Computed values

Task: estimate the DFT-LDA result for substitutional Sn on the Ga site in hexagonal Ga2Mo2C [P6_3/mmc, no. 194] (1 in 16).
Answer: mean density of states in a window of roughly ±0.4 eV centred on EF 0.437 states/eV per atom

Task: estimate the DFT (r2SCAN) result for Ta substituting for W in WAlO4 [Cmmm] (1 in 4) (remark: doubtful: the cell's symmetry or starting geometry may have kept it from a lower structure).
Answer: mean density of states in a window of roughly ±0.4 eV centred on EF 0.188 states/eV per atom

Q: What does DFT (PBEsol) give for a neutral H interstitial in tetragonal ScYMg14 [P4/mmm, no. 123] (64-atom cell)?
A: The mean density of states in a window of roughly ±0.4 eV centred on EF is 0.510 states/eV per atom.

Q: What does hybrid DFT (HSE06) give for a neutral P-on-Hf antisite in cubic Zr3HfP4 [Pm-3m, no. 221] (32-atom cell)?
A: The mean density of states in a window of roughly ±0.4 eV centred on EF is 0.371 states/eV per atom.

Task: estimate the hybrid DFT (HSE06) result for substitutional F on the N site in tetragonal ZnRuBa2N [P4/mmm, no. 123] (1 in 6).
Answer: mean density of states in a window of roughly ±0.4 eV centred on EF 0.448 states/eV per atom

Q: What does DFT (PBEsol) give for a neutral missing Cu atom (site 1 of 3) in η2-CuAl [C2/m, no. 12] (30-atom cell)?
A: The mean density of states in a window of roughly ±0.4 eV centred on EF is 0.211 states/eV per atom.

Task: estimate the PBEsol+SOC result for trigonal AlNdSiGe [P3m1, no. 156].
Answer: mean density of states in a window of roughly ±0.4 eV centred on EF 1.608 states/eV per atom, largest on-site spin moment 3.062 μ_B and maximum absolute local orbital moment 2.231 μ_B

Q: What does hybrid DFT (HSE06) give for a neutral Al vacancy (site 2 of 3) in WAl3 [Pmm2] (32-atom cell)?
A: The mean density of states in a window of roughly ±0.4 eV centred on EF is 0.257 states/eV per atom.